First-principles data

We ran optB86b-vdW on the (11-20) face of ordered GeS0.5Te0.5 (R3m) (film 4.0 angstroms in thickness) (remark: doubtful: it includes the strain energy of another functional's geometry) and found that its γ_surf is 0.35 J/m^2. When the (010) face of Pt5NiGe4 (platinum nickel germanide) (Amm2) (film 6.9 angstroms in thickness) is calculated with HSE06 (remark: doubtful: it includes the strain energy of another functional's geometry), the γ_surf is 1.20 J/m^2. We ran SOGGA on the neutral cadmium self-interstitial in Cd4Al6O12Te (I-43m) (46 atoms/cell) and found that its computed max. energy gap near EF is 1.725 eV and its computed gap between the highest occupied and lowest unoccupied levels is 1.190 eV. When substitutional zirconium on the tungsten site in V-W-Cr compound VWCr2 (P4/mmm) (substituted fraction x = 1/8) is calculated with r²SCAN (remark: doubtful: the average over energy may be far from the value at the Fermi level itself, and can even change the other way), the D(E) averaged from about 0.4 eV below to about 0.4 eV above EF is 0.695 states/eV per atom. We ran PBEsol on the (100) face of KMnCl3 (potassium manganese chloride) (P4/mbm) (film 10.3 angstroms in thickness) (remark: not the ground state) and found that its maximum local spin moment is 4.443 μ_B. We ran r²SCAN on the Cu-Au-In compound Cu3AuIn8 (P422) and found that its volume is 20.2 Å³ per atom. We ran PBEsol on substitutional indium on the lead site (site 2 of 2) in Pb2ZrTiO6 (lead zirconium titanium oxide) (R3m) (substituted fraction x = 1/8) and found that its net spin magnetic moment per cell is 1 μ_B and its maximum local spin moment is 0.236 μ_B. We ran PET-OMAD-S (machine-learned potential) on Si substituting for Ga in MgGa3 (Pm-3m) (1 in 24) and found that its substitution energy E_sub is 0.45 eV. We ran SevenNet-l3i5+D3(BJ) (machine-learned potential) on substitutional antimony on the tellurium site (5-fold site) in beta-TeI (substituted fraction x = 1/12) and found that its substitution energy E_sub is -0.28 eV. We ran r²SCAN on substitutional lead on the iridium site in double perovskite Ba2LuIrO6 (substituted fraction x = 1/4) and found that its lattice constant a is 8.367 Å, its mean distance between the dopant and its 6 nearest neighbours is 2.112 Å and its per-atom volume change ΔV/V0 is 3.022 %. We ran LDA on VSe2H (R3m) (remark: doubtful: it includes the strain energy of another functional's geometry) and found that its E_f is -0.65 eV per atom. When the (010) face of Ta-Ir compound TaIr2 (Cmmm) (film 18.0 angstroms in thickness) is calculated with SCAN+rVV10, the D(E) averaged from about 0.2 eV below to about 0.2 eV above EF is 0.516 states/eV per atom. We ran PET-OMat-S (machine-learned potential) on the Mn-Ir compound MnIr3 (P6_3/mmc) (remark: not the ground state) and found that its stiffness matrix element C44 is 112.0 GPa, its Hill-averaged Poisson ratio is 0.237, its polycrystalline P-wave velocity is 4.513 km s⁻¹, its transverse sound velocity vt of the polycrystalline aggregate is 2.650 km s⁻¹ and its θD from the mean sound velocity is 364.7 K. We ran PBEsol on the Ru-Ni-Al compound Ru2Ni3Al5 (Cmmm) and found that its volume is 12.4 Å³ per atom. When the (10-10) surface of SrPdIn (P-62m) (19.6 Å film) is calculated with PBEsol, the γ_surf is 0.84 J/m^2. We ran r²SCAN on a neutral barium vacancy defect (site 1 of 2) in Ba3YSb2O9 (P-3m1) (30 atoms/cell) and found that its D(E) averaged from about 0.4 eV below to about 0.4 eV above EF is 0.008 states/eV per atom. We ran PBEsol on the (11-20) surface of CsHSe (R3m) (8.4 Å film) and found that its γ_surf is 0.16 J/m^2. We ran HISS on the (10-10) face of Sc2Te3 (scandium telluride) (R-3) (film 8.1 angstroms in thickness) and found that its computed bandgap energy is 1.27 eV. When the Ti-Co-Cu compound Ti5Co6Cu (Immm) is calculated with PET-OMat-S (machine-learned potential), the min. optical phonon freq. at Γ (imag. as negative) is 110.3 cm-1. When the (10-10) surface of CoPt2Ni3 (P-3m1) (9.1 Å film) is calculated with HSE12s, the computed bandgap energy is 0.00 eV. We ran PBEsol on a (11-20)-oriented film of V2AlC (vanadium aluminum carbide) (slab thickness of about 7 Å, indexed in the ordered cell, Al atoms nearest the surface replaced with Sn) and found that its D(E) averaged from about 0.2 eV below to about 0.2 eV above EF is 0.757 states/eV per atom. We ran rMS-RPBEl on the (100) face of ordered InAs0.4Sb0.6 (Imm2) (film 9.0 angstroms in thickness) and found that its conduction band minimum below the vacuum level is 3.72 eV. We ran r²SCAN on the (001) surface of BaAg4As2 (P42/mnm) (8.6 Å film) (remark: doubtful) and found that its electron work function is 4.00 eV. We ran HSE06 on the (110) face of Co-Sn compound CoSn4 (Ccce) (film 10.9 angstroms in thickness) and found that its electron work function is 4.21 eV.